DFT results

HSE06 predicts that interstitial O near the interface of SiO2 on Si3N4 (3.0 Å into the amorphous SiO2 from interface 1, bonded to 2 Si at charge 0, bonded to 2 Si at charge -2) (remark: one site in one model; shallow levels aren't counted; the defect moves or rebonds away from this site) has a stable charge state at the VBM of amorphous Si₃N₄ of 0.00 e and a q at EF = E_CBM of amorphous Si₃N₄ of -2 e.